First-principles data

the gas-phase dissociation IrMeF3⁻ → IrMeF2⁻ + F | ωB97M-V//ωB97X-D3(BJ) (remark: not checked against measurements) | dissociation energy at 0 K: 4.31 eV
H adatom on Ru(0001) precovered with 3.9 O atoms per nm², slab cell with a surface area of 1.02 nm² | RPBE//rev-vdW-DF2 (remark: the same calculation in rev-vdW-DF2 missed its lab check on clean surfaces) | formation energy (against H2(g)): -0.19 eV | change in adsorption energy from the clean surface (positive if weaker): 0.29 eV
free-standing (111) slab of monoclinic (P21/c) Hf<sub>0.5</sub>Zr<sub>0.5</sub>O<sub>2</sub> with 5 cation layers, layer-by-layer Hf/Zr alternation, 4 O per surface exchanged for F (2 F per O) in a 49 Å² cell | r2SCAN+rVV10 (remark: not checked against measurements) | mean bond length in cation layer 1 (counted from the face with the higher vacuum level): 2.094 Å | mean bond length in cation layer 2 (counted from the face with the higher vacuum level): 2.135 Å | mean bond length in cation layer 3 (counted from the face with the higher vacuum level): 2.135 Å | mean bond length in cation layer 4 (counted from the face with the higher vacuum level): 2.136 Å | mean bond length in cation layer 5 (counted from the face with the higher vacuum level): 2.086 Å
gas-phase dissociation ZrCl(NMe2)⁺ → ZrCl⁺ + NMe2 | ωB97M-V//ωB97X-D3(BJ) (remark: not checked against measurements) | dissociation energy at 0 K: 4.36 eV
α-cristobalite SiO<sub>2</sub>(101) terminated by 4.9 non-geminal single silanol groups per nm², reaction O-H* + Hf(MeCp)2Me(OMe) → O-Hf(MeCp)2(OMe)* + CH4 (first ligand exchange), in-plane supercell area 1.63 nm² | transition-state theory on HSE06-D3(BJ)//r2SCAN+rVV10 (remark: r2SCAN+rVV10 missed its lab check on barriers; a higher saddle may lie on the way) | log10 of the rate constant of crossing the barrier in s⁻¹ (from the adsorbed state, 100 °C): -0.7 | log10 of the rate constant of crossing the barrier in s⁻¹ (from the adsorbed state, 200 °C): 2.1 | log10 of the rate constant of crossing the barrier in s⁻¹ (from the adsorbed state, 300 °C): 4.0 | log10 of the rate constant of crossing the barrier in s⁻¹ (from the adsorbed state, 400 °C): 5.2
aqueous cleavage of the Ge-Si bond of Ge(OSiH3)(SiH3)2-SiH3 (a cluster model of SiGe under its native oxide) by water, direct pathway with no adduct intermediate, in pure water, 3 extra water molecules treated explicitly | ωB97M-V/SMD//B3LYP-D4 (remark: this method missed its lab check; ωB97M-V's barriers for Ge and SiGe are far above those from measured etch rates) | gas-phase electronic part of the Gibbs energy barrier at 25 °C: 152.1 kJ/mol | continuum solvation part of the Gibbs energy barrier at 25 °C: -26.4 kJ/mol | zero-point part of the Gibbs energy barrier at 25 °C: -6.2 kJ/mol | thermal enthalpy part of the Gibbs energy barrier at 25 °C: -0.4 kJ/mol | entropic (-TΔS) part of the Gibbs energy barrier at 25 °C: 46.0 kJ/mol
gas-phase dissociative electron attachment e⁻ + nPrCHO → CH3CH2CH2CO⁻ + H, parent molecule: butanal | CCSD(T)//ωB97X-D3(BJ) (remark: not checked against measurements) | thermochemical threshold energy at 0 K: 3.32 eV
β-Si3N4(0001) with 6.0 NH2 and 6.0 NH per nm², band of the symmetric Si-C stretch of CH3 bonded to Si (mixed with the rock of CH3 bonded to Si; 2 modes per cell) at the reacting site after the step N-H* + SiMe3(NMe2) → N-SiMe2(NMe2)* + CH4, 1.5 nm² cell | PBEsol (remark: the product may have lower forms) | mean length of the stretching bonds: 1.876 Å
perovskite CaTiO3 with 1 Mg for Ti and 1 O vacancy in 8 formula units, lowest arrangement found, stress-free, space group P1, pseudocubic axes a ≤ b ≤ c | r2SCAN+rVV10 (remark: not checked against measurements; the cell is polar, so this may be a frozen ferroelectric's response; includes local shifts around the defects) | ionic polarization from formal charges: 6.8 μC/cm²
conversion of surface-bound N(CH<sub>3</sub>)<sub>2</sub> and HCOOH into surface-bound HN(CH<sub>3</sub>)<sub>2</sub> and HCOO on Mo(110) | rev-vdW-DF2 (remark: not checked against measurements) | reaction energy (each species adsorbed separately): -0.39 eV
interstitial S atom inside a free-standing 2H-WS<sub>2</sub> monolayer at −2% biaxial strain | HSE06 (remark: the same atoms are lower as another defect; not checked against measurements) | binding energy of the free neutral atom to the sheet (positive if bound): -5.45 eV
Si-terminated tetragonal WSi<sub>2</sub>(112) surface with one Si atom at 4.4 Å depth replaced by Sn | RPBE on rescaled rev-vdW-DF2 geometries (remark: the same calculation in rev-vdW-DF2 missed its lab check on pure metals) | substitution energy (Sn taken from solid α-Sn, Si returned to solid Si): 2.18 eV
c-BP, point defect H<sub>i</sub>, q = -1 | r2SCAN + T-matrix (remark: not checked against measurements) | resonant phonon-scattering frequency: 6.3 THz
gas-phase ligand exchange between SiF<sub>4</sub> and SiH<sub>3</sub>N(CH<sub>3</sub>)<sub>2</sub> to form SiF<sub>3</sub>N(CH<sub>3</sub>)<sub>2</sub> and SiH<sub>3</sub>F | r2SCAN-D4//ωB97X-D3(BJ) (remark: not checked against measurements) | reaction enthalpy at 298 K: -12.1 kJ/mol
monoclinic HfO<sub>2</sub>(010) slab contacted on both sides by TiN(001), Ti atom (bonded to 6 N at 2.09 to 2.14 Å; 4.2 Å into the electrode from the electrode's outer plane) in a stack | r2SCAN ΔSCF (remark: atoms' shifts narrowly missed their lab check; one small model of the interface; the stack has a lower, rebuilt form) | core-level Ti 2p3/2 binding energy (from the Fermi level, calibrated to one measured line): 455.08 eV | core-level Ti 2p binding-energy shift (relative to the mean line inside the electrode): -0.01 eV
InGaZnO4 (P2/m), N on O's site next to a vacancy of Zn, Ga and Zn ordered in rows, charge -2, spin 1/2, on the O site with 2 Ga and 2 Zn at a mean 2.03 Å, about Cs symmetry, nucleus: O with 1 Ga at 2.06 Å and 3 In at 2.18 to 2.20 Å, 2.79 Å from the atom with the most spin, mean of 2 alike | HSE06 | principal ¹⁷O hyperfine value (smallest in size): -4.81 MHz | principal ¹⁷O hyperfine value (middle in size): -5.11 MHz | principal ¹⁷O hyperfine value (largest in size): -16.9 MHz | core-polarization part of the isotropic ¹⁷O hyperfine coupling: 2.91 MHz
bare W(110), reaction OctSH → C8H17S* + H* (by C-H scission; OctSH = 1-octanethiol), 1.48 nm² cell | rev-vdW-DF2//r2SCAN+rVV10 (remark: not checked against measurements) | reaction energy (from the separated reactants to the adsorbed products): -2.59 eV
a-InGaZnO (In:Ga:Zn = 3:1:2), In atom (bonded to 6 O at 2.14 to 2.24 Å), quenched, defect-free, sample ID 2 | r2SCAN (remark: such values missed their lab check, which had only other elements; a learned potential made the glass) | quadrupole coupling C_Q of ¹¹⁵In: 137 MHz | field-gradient asymmetry η: 0.77
gas-phase reaction Al(SiMe3)3 → Al(SiMe3)2 + SiMe3 | ωB97M(2)//PBE0-D3(BJ) (remark: not checked against measurements) | bond dissociation enthalpy at 298 K: 278.8 kJ/mol
a-InGaZnO (In:Ga:Zn = 2:1:1), Zn atom (bonded to 3 O and 1 H; to 4 O without the defect; 1.81 Å from the defect) at an O vacancy holding one H (charge +1; as H on metal; the missing O was bonded to 2 In and 2 Zn; nearest metals Zn at 1.8 Å, Zn at 2.0 Å, In at 2.3 Å, In at 2.6 Å and Ga at 3.4 Å) | LAK on r2SCAN geometries (remark: such values missed their lab check; a learned potential made the glass) | quadrupole coupling C_Q of ⁶⁷Zn: -15.4 MHz
Se(CF<sub>3</sub>) + Cl channel of gas-phase Se(CF<sub>3</sub>)Cl dissociation | ωB97M-V//ωB97X-D3(BJ) (remark: not checked against measurements) | bond dissociation energy at 0 K: 2.58 eV
CH<sub>2</sub>NC(CH<sub>3</sub>)NC* → CHNC(CH<sub>3</sub>)NC* + H* on Rh(111) | rev-vdW-DF2 | C-H distance in the transition state (breaking bond): 1.50 Å | magnitude of the transition state's imaginary frequency (rigid slab): 764 cm-1 | net Bader charge on the adsorbate in the transition state: -0.52 e | zero-point correction to the forward barrier: -0.14 eV
4H-SiC, H<sub>i</sub>-P<sub>C</sub> associate, 4H polytype, 0 charge state, C site with 4 Si neighbors at 1.89 Å | r2SCAN | Bader charge of Si (one atom 0.3 Å from the defect's centre): 2.74 e | Bader charge of C (mean over 3 atoms 1.9 Å from the defect's centre): -2.71 e | Bader charge of Si (mean over 2 atoms 3.0 Å from the defect's centre): 2.74 e | Bader charge of Si (one atom 3.1 Å from the defect's centre): 2.73 e | Bader charge of Si (mean over 2 atoms 3.3 Å from the defect's centre): 2.66 e | Bader charge of Si (one atom 3.4 Å from the defect's centre): 2.68 e
bare (100) face of TiN, reaction MeSH → CH3S* + H* (by C-H scission, with the H going to the surface's N; MeSH = methanethiol), lateral cell area 1.16 nm², under 10 Pa of gas | transition-state theory on rev-vdW-DF2//r2SCAN+rVV10 (remark: this method missed its lab check on sticking probabilities; the product can fall back, so it assumes a further step that takes 1 s; with estimated vibrations) | log10 of the net rate per site in s⁻¹, ignoring competing reactions (150 °C): -17.1 | log10 of the net rate per site in s⁻¹, ignoring competing reactions (250 °C): -16.2 | log10 of the net rate per site in s⁻¹, ignoring competing reactions (350 °C): -15.6 | log10 of the net rate per site in s⁻¹, ignoring competing reactions (450 °C): -15.2